Computed values

transition-state theory on ωB97M-V//r2SCAN+rVV10 predicts that the reaction O-SiH(NMe2)2* + H → O-Si(NMe2)2* + H2 (hydrogen abstraction by a radical; following O-H* + SiH(NMe2)3 → O-SiH(NMe2)2* + HNMe2; the grafted Si is bonded to one O of the surface) on α-cristobalite SiO2(101) with 4.9 single silanols per nm² (1.63 nm² cell) (remark: not checked against measurements) has a common logarithm of the barrier-crossing frequency per free site, in s⁻¹, from the gas at 1 Torr and 100 °C of 3.3, a common logarithm of the barrier-crossing frequency per free site, in s⁻¹, from the gas at 1 Torr and 200 °C of 3.9, a common logarithm of the barrier-crossing frequency per free site, in s⁻¹, from the gas at 1 Torr and 300 °C of 4.3 and a common logarithm of the barrier-crossing frequency per free site, in s⁻¹, from the gas at 1 Torr and 400 °C of 4.5. transition-state theory on rev-vdW-DF2//r2SCAN+rVV10 gives the reaction O-H* + MoO2Cl2 → O-MoO2Cl* + HCl (first ligand exchange) on hydroxylated m-HfO₂(001) (7.6 bridging OH nm⁻²) (lateral cell area of 1.06 nm²) (remark: r2SCAN+rVV10 missed its lab check on barriers; a lower path may exist) a common logarithm of the barrier-crossing frequency per free site, in s⁻¹, from the gas at 1 Torr and 400 °C of 1.3, a log10 of the rate constant in s⁻¹ from the adsorbed state at 100 °C of -7.0, a log10 of the rate constant in s⁻¹ from the adsorbed state at 200 °C of -2.5, a log10 of the rate constant in s⁻¹ from the adsorbed state at 300 °C of 0.4 and a log10 of the rate constant in s⁻¹ from the adsorbed state at 400 °C of 2.4. transition-state theory on r2SCAN+rVV10 gives the etch step (*O)2(*SiH)SiH + HCl(g) → (*O)(*SiH)SiHCl + *OH (HCl breaking the Si-O back bond; O inserted in two of its back bonds) on Si(100)-(2×1), with one H on each dimer atom (1.18 nm² cell) (remark: this method missed its lab check on barriers) a log10 of the elementary-step rate per free surface site in s⁻¹ from the gas at p = 1 Torr and T = 25 °C of -3.8, a log10 of the elementary-step rate per free surface site in s⁻¹ from the gas at p = 1 Torr and T = 250 °C of -1.2, a log10 of the elementary-step rate per free surface site in s⁻¹ from the gas at p = 1 Torr and T = 600 °C of 0.3, a log10 of the rate constant in s⁻¹ for reaction from the adsorbed state at 25 °C of 1.5, a log10 of the rate constant in s⁻¹ for reaction from the adsorbed state at 250 °C of 5.8 and a log10 of the rate constant in s⁻¹ for reaction from the adsorbed state at 600 °C of 8.1. transition-state theory on HSE06-D3(BJ)//r2SCAN+rVV10 gives the reaction PH3(g) → PH2* + H* (dissociative adsorption) at the two atoms of one dimer (bare Si and bare Si) on clean Si₀.₅Ge₀.₅(001)-(2×1) surface, pseudomorphically strained to Si (−2.0% strain) (lateral cell area of 2.36 nm²) (remark: r2SCAN+rVV10 missed its lab check on barriers; one random arrangement of the alloy) a common logarithm of the barrier-crossing frequency per free site, in s⁻¹, from the gas at 1 Torr and 800 °C of 4.6, a common logarithm of the barrier-crossing frequency per free site, in s⁻¹, from the gas at 1 Torr and 1000 °C of 4.3, a log10 of the rate constant in s⁻¹ from the adsorbed state at 400 °C of 5.8, a log10 of the rate constant in s⁻¹ from the adsorbed state at 600 °C of 7.3, a log10 of the rate constant in s⁻¹ from the adsorbed state at 800 °C of 8.3 and a log10 of the rate constant in s⁻¹ from the adsorbed state at 1000 °C of 9.0.